HSE06 on r2SCAN geometries predicts that an In atom (bonded to 5 O; to 6 O without the defect; 2.48 Å from the defect) at an O vacancy holding one H (charge +1; as H on metal; the missing O was bonded to 4 In; nearest metals In at 2.0 Å, In at 2.3 Å, In at 2.4 Å, In at 2.5 Å and In at 3.3 Å) in amorphous In-Ga oxide (In:Ga = 2:1) (remark: such values missed their lab check, which had only other elements; a learned potential made the glass; includes a lasting rearrangement of the glass) has a C_Q (e²qQ/h) of ¹¹⁵In of -233 MHz.
LAK on r2SCAN geometries predicts that an In atom (bonded to 5 O at 2.03 to 2.64 Å) in amorphous indium zinc oxide with an atomic In:Zn ratio of 2:1 (pristine, quenched model 6) (remark: such values missed their lab check, which had only other elements; a learned potential made the glass) has a C_Q (e²qQ/h) of ¹¹⁵In of -138 MHz.
r2SCAN meta-GGA gives an In atom (bonded to 5 O; 3.52 Å from the defect) at an O vacancy (charge +2; the missing O was bonded to 3 In; nearest metals In at 2.3 Å, In at 2.4 Å, In at 2.4 Å, In at 3.2 Å and In at 3.5 Å) in amorphous In-Zn oxide (In:Zn = 5:1) (remark: such values missed their lab check, which had only other elements; a learned potential made the glass; the sign means little, as η is near 1) a C_Q (e²qQ/h) of ¹¹⁵In of -284 MHz and a quadrupolar asymmetry of 0.94.